Simulation summary

Mo(110) with one threefold-site O atom per two top-layer Mo atoms (2×1 periodicity), surface Mo atom (bonded to 2 O and 10 Mo, and to F of the adsorbate; 1.1 Å below the adsorbate-free surface's top heavy atom; one of 2 alike) beside reacted XeF2 (split into Xe (with no bond to the surface) and 2 × F (on Mo)), coverage 0.89 × 10¹⁴ cm⁻²
functional: r2SCAN ΔSCF on r2SCAN+rVV10 geometries
remark: its lab check passed, but had no case like this; other products may be lower
molybdenum 3d5/2 electron binding energy below the Fermi level after calibration against a single experimental peak: 228.39 eV
Mo 3d5/2 relative binding energy (substrate line set to zero): 0.49 eV
initial-state contribution to the substrate-referenced molybdenum 3d5/2 binding-energy shift: 0.62 eV
final-state component of the Mo 3d5/2 CLS (referenced to the substrate line): -0.13 eV